Simulation summary

When BaZn2O3 (barium zinc oxide) in Immm, orthorhombic (using the SrZn2O3 cell parameters) is calculated with GGA-PBEsol, the θ_D from elastic constants is 445.2 K.
We ran SevenNet-0 (machine-learned potential) on BaSnScNbO6 in R3m (remark: without LO-TO splitting) and found that its highest-frequency Γ mode without LO–TO splitting is 746 cm-1.